First-principles data

SnPdCa2 in P4/mmm by DFT (PBEsol) -> (ρλ)_c 37.10 10⁻¹⁶ Ω m², Hill-averaged Poisson ratio 0.284, longitudinal acoustic velocity (polycrystalline average) 3.964 km/s, isotropic aggregate V_S 2.178 km/s, elastic Debye temperature θ_D 250.9 K
Ti2NbC2N in P3m1, lattice fixed to that of HfTi2C2N by DFT (PBEsol) -> (ρλ)_c 13.28 10⁻¹⁶ Ω m²
SnInAu in P4/nmm by DFT (PBEsol) -> (ρλ)_c 12.97 10⁻¹⁶ Ω m²
InPd5 in R32, lattice fixed to that of Ag5In by DFT (PBEsol) -> (ρλ)_c 21.18 10⁻¹⁶ Ω m²
Nb2WAl3 in R-3m by DFT (r2SCAN) -> (ρλ)_c 12.27 10⁻¹⁶ Ω m²
RhZrSc4 in P4/mmm by DFT (PBEsol) (remark: doubtful) -> (ρλ)_c 19.77 10⁻¹⁶ Ω m²
CaHfNbIr2 in I-4m2, on the lattice of CaTiNbIr2 by DFT (PBEsol) -> (ρλ)_c 16.05 10⁻¹⁶ Ω m²
CuAgV3 in I4mm by DFT (r2SCAN) -> (ρλ)_c 14.67 10⁻¹⁶ Ω m²
TiSc2N2 in R-3m, lattice fixed to that of Sc2ZrN2 by DFT (r2SCAN) -> (ρλ)_c 93.77 10⁻¹⁶ Ω m²
RuNbSi in P4/nmm by DFT (r2SCAN) -> (ρλ)_c 16.70 10⁻¹⁶ Ω m²
MoTi2ZrGe2 in P4mm by DFT (r2SCAN) -> (ρλ)_c 29.09 10⁻¹⁶ Ω m²
Al4Pt in R-3m by DFT (r2SCAN) -> (ρλ)_c 7.492 10⁻¹⁶ Ω m²